Calculated properties

1. Co (space group Fm-3m), step along [010] on the (100) surface, unreconstructed, one layer high, from the vicinal (401) surface with terraces 6.9 Å wide: DFT (PBEsol) (remark: the same calculation in r2SCAN+rVV10 missed its lab check) step energy per repeat unit along the edge 413 meV, step energy per unit length 119.4 meV/Å
2. oxygen vacancy close to the Si(001)–SiO$_2$ interface in structural model 2, 1.4 Å into the Si from interface 1, total charge 0, reaction: Si-Si + H2S → Si-SH + H-Si: r2SCAN + transition-state theory with a kT/h prefactor (remark: one path at one site in one model; may include a change elsewhere in the stack; not checked against measurements) log10 of the ZPE-corrected forward rate constant in s⁻¹ at 125 °C 0.4, log10 of the ZPE-corrected forward rate constant in s⁻¹ at 400 °C 5.8, common logarithm of the zero-point-corrected back-reaction rate in s⁻¹ at 125 °C -6.8, common logarithm of the zero-point-corrected back-reaction rate in s⁻¹ at 400 °C 1.5
3. P21/c monoclinic phase of HfO$_2$ with Sr dopants at 6.25% of cation sites and charge-neutralizing O vacancies at 3.12% of sites, coherent with the (111) plane of the polar phase at +2% biaxial strain, in its own most stable orientation, one SQS supercell (Hf$_{30}$Sr$_2$O$_{62}$): r2SCAN+rVV10 mean biaxial stress (tension positive) -2.4 GPa
4. one Ta adatom on strained Rh(111) (ε$_{xx}$ = ε$_{yy}$ = +1.5%): transition-state theory on r2SCAN+rVV10 with PBEsol's prefactor (remark: not checked against measurements; the slab's magnetism may be an artefact) k$_{hop}$ per path along the easiest direction (T = 25 °C) 160000 s⁻¹, k$_{hop}$ per path along the easiest direction (T = 100 °C) 4.5e+06 s⁻¹, k$_{hop}$ per path along the easiest direction (T = 250 °C) 1.9e+08 s⁻¹, k$_{hop}$ per path along the easiest direction (T = 400 °C) 1.6e+09 s⁻¹
5. chlorine interstitial in the subsurface region of Ta(110), 1.6 × 10¹⁴ Cl atoms/cm², most stable position down to a depth of 2.15 Å: rev-vdW-DF2 (remark: this method missed its lab check on pure metals; a host atom moved far off its site) absorption energy E$_{abs}$ of Cl referenced to HCl(g) − 1/2 H$_2$(g) (negative when exothermic) 2.39 eV, energy with respect to surface-adsorbed Cl 4.91 eV
6. cyclo-[CH$_2$CH$_2$CHCHCH] on Al-terminated Ni$_2$Al$_3$(10$\bar{1}$1): r2SCAN+rVV10//rev-vdW-DF2 (remark: the same calculation in rev-vdW-DF2 missed its lab check) ΔE$_{form}$ (ref. CH$_4$(g) and H$_2$(g)) 4.19 eV
7. a-MgAl$_2$O$_4$, reaction Al-O + HF → Al-F + H-O of one molecule with one Al-O bond, at one 1.76 Å bond chosen for a low-energy saddle point, where the Al under attack has 4 O neighbours and the leaving O has 2 Al and 1 Mg, its other bonds lying at 109° and 151° to this one: r2SCAN+rVV10 (remark: a learned potential made the glass; other bonds change too) zero-point energy correction to the pre-reaction complex energy (relative to the free gas and the empty glass) 0.06 eV
8. *SiH(CH$_3$)$_3$ → *Si(CH$_3$)$_3$ + *H on Ru(0001) predosed with chlorine to 5.9 atoms nm⁻², A = 1.02 nm²: r2SCAN+rVV10//rev-vdW-DF2 (remark: the same calculation in rev-vdW-DF2 missed its lab check on clean surfaces' barriers; the clean surface's value is doubtful; it binds differently on the clean surface) difference in gas-referenced transition-state energy between the covered and clean surfaces (covered − clean) -0.27 eV